At the r2SCAN level, the (021) surface of BaVN2 (space group Cmce) (ending in Ba over N) shows a scalar surface stress ½ Tr f (positive if tensile) of -0.2 N/m.
According to r2SCAN, the (110) surface of CaAg4 (space group I4/m) (ending in Ag over Ag and Ca) has a scalar surface stress ½ Tr f (positive if tensile) of -0.1 N/m.
According to r2SCAN, the (101) facet of YbRh<sub>2</sub>Ge<sub>2</sub> (space group I4/mmm) (terminated by half a plane of Yb over Rh) has a scalar surface stress ½ Tr f (positive if tensile) of 0.3 N/m.
At the r2SCAN level, the (131) surface of GdNiGe3 (space group Cmmm) (ending in NiGe3 over 2 Gd) shows a scalar surface stress ½ Tr f (positive if tensile) of -0.1 N/m.